DFT results

Formula & Space group & Case & Functional & Result \\
\hline
Y(SeO3)F & #11 & electron transport & r2SCAN+SOC & thermoelectric power (TEP) at 600 K with doping of 1e+18 per cubic centimetre -682 uV/K; thermoelectric power (TEP) at 600 K with doping of 1e+19 per cubic centimetre -484 uV/K; thermoelectric power (TEP) at 600 K with doping of 1e+20 per cubic centimetre -289 uV/K; thermoelectric power (TEP) at 600 K with doping of 1e+21 per cubic centimetre -118 uV/K \\
ZnO & P63mc & electrons & r2SCAN+SOC & thermoelectric power (TEP) at 600 K with doping of 1e+18 per cubic centimetre -375 uV/K; thermoelectric power (TEP) at 600 K with doping of 1e+19 per cubic centimetre -189 uV/K; thermoelectric power (TEP) at 600 K with doping of 1e+20 per cubic centimetre -60 uV/K \\
In3AlSb4 & I-42m & holes & HSE06+SOC & thermoelectric power (TEP) at 600 K with doping of 1e+18 per cubic centimetre 505 uV/K; thermoelectric power (TEP) at 600 K with doping of 1e+19 per cubic centimetre 311 uV/K; thermoelectric power (TEP) at 600 K with doping of 1e+20 per cubic centimetre 139 uV/K \\
half-Heusler ZrRhSb & - & electron transport & HSE06+SOC & thermoelectric power (TEP) at 600 K with doping of 1e+18 per cubic centimetre -731 uV/K; thermoelectric power (TEP) at 600 K with doping of 1e+19 per cubic centimetre -532 uV/K; thermoelectric power (TEP) at 600 K with doping of 1e+20 per cubic centimetre -335 uV/K; thermoelectric power (TEP) at 600 K with doping of 1e+21 per cubic centimetre -150 uV/K \\